Computed values

Calculations on Ti2AlC MAX phase (P63/mmc) (+1% uniaxial strain along [0001]) with DFT-PBEsol yield a mean atomic volume of 13.7 Å³ per atom.
With DFT (r2SCAN), we obtain for Os2Rh5Cu (I4/mmm, tetragonal) (using the Fe2Rh5Cu cell parameters) a density of states within about 0.4 eV of the Fermi energy of 1.159 states/eV per atom.
With rVV10, we obtain for C17H15NO4 (P1, triclinic) (-2% (001) biaxial strain) (remark: doubtful: the result may have an error that comes from the set-up or the analysis) a longest C bond length in the first coordination shell of 1.518 Å.
Calculations on AlSbSe (P2_1/m, monoclinic) (using the AlAsSe cell parameters) with r²SCAN+D3(BJ) yield an average electron effective mass of 0.57 mₑ.
Calculations on ScHf2TaC4 (P2/m, monoclinic) with DFT-PBEsol yield a density of states within about 0.2 eV of the Fermi energy of 0.155 states/eV per atom.
Calculations on Ti2Nb2RuAl7 (Imm2, orthorhombic) with DFT (r2SCAN) yield a density of states within about 0.4 eV of the Fermi energy of 0.527 states/eV per atom.
Calculations on Hf3Zr2VN6 (P3m1) (+1% biaxial strain in the (0001) plane) with AM05 yield a density of states within about 0.4 eV of the Fermi energy of 0.437 states/eV per atom.
Calculations on NiRu7 (P-6m2, hexagonal) (-1.5% (10-10) biaxial strain) with DFT (LDA) yield a density of states within about 0.2 eV of the Fermi energy of 1.096 states/eV per atom.
Calculations on HfIr6Sn (Cmmm, orthorhombic) (Cmmm configuration) with DFT-PBEsol yield a theoretical band gap of 0.00 eV.
With SevenNet-l3i5 (machine-learned potential), we obtain for MnCo8 (I4/mmm, tetragonal) a bulk elastic modulus of 78 GPa.
With DFT (LDA), we obtain for Ti3NbO8 (Cmmm, orthorhombic) a density of states within about 0.4 eV of the Fermi energy of 0.747 states/eV per atom, a spin polarization P close to the Fermi level of 18.45 % and a max. atomic spin moment ms of 0.116 Bohr magnetons.
With vdW-DF2, we obtain for Si3GeSn2 (P3m1, trigonal) a theoretical band gap of 0.00 eV.